First-principles data

| Formula | Case | Functional | Remark | Result |
|---|---|---|---|---|
| one F atom on free-standing monolayer h-BN with a single N vacancy | the relaxed defect's two sides differ, and one is called the upper | r²SCAN+rVV10 | r2SCAN+rVV10 missed the one such barrier measured; only between two bound sites, not for getting free; leaving the opening costs more | barrier to pass through the sheet from where it lands (from above) 3.39 eV; barrier to pass through the sheet from where it lands (from below) 3.39 eV |
| Ca adatom on free-standing graphene with a F-passivated six-atom pore (one ring missing), one F on each of the 6 rim atoms | - | r²SCAN+rVV10 | not checked against measurements; a trap on the path costs more to leave; leaving the opening costs more | barrier to pass through the sheet from where it lands 0.01 eV |
| one S atom on free-standing pristine monolayer 1H-MoS2 | - | r²SCAN+rVV10 | r2SCAN+rVV10 missed the one such barrier measured; bonds of the sheet break open; the guest pulls one of the sheet's atoms from its place; the atom probably desorbs more easily than it passes; changing places with one of the sheet's atoms may be far easier | barrier to pass through the sheet from where it lands 5.58 eV |
| one Se atom on free-standing graphene with a divacancy whose 4 rim atoms each carry one H | - | r²SCAN+rVV10 | r2SCAN+rVV10 missed the one such barrier measured; the atom probably desorbs more easily than it passes | barrier to pass through the sheet from where it lands 2.17 eV |